InGa2S2Se (Cm, monoclinic) by rVV10 → V/N 25.5 Å³/atom